## Y₃PdIn₂Al₃ (101̄0) (P6̄2m, #189), thickness t = 12.3 Å
vdW-DF3-opt2 results
vacuum work function: 3.71 eV

## Ga2Al2PAs3 (Amm2), neutral As vacancy (site 1 of 2), 32-atom cell
DFT-HSE06 results
computed gap between the highest occupied and lowest unoccupied levels: 0.000 eV